Calculated properties

- Ga2PAs [C2], Se substituting for P (site 3 of 3), 1 in 9: r2SCAN meta-GGA calculated widest gap in the density of states around EF 1.109 eV, calculated energy gap between occupied and unoccupied states 0.000 eV [lab value: undoped GaP0.5As0.5 (alloy, F-43m): band gap 2.05 eV]
- BaTiO3 [Cmm2], Cl substituting for O (6-fold site), under +2.4% of biaxial strain in the (110) plane, 1 in 18: MACE-MPA-0 (machine-learned potential) substitution energy E_sub 2.40 eV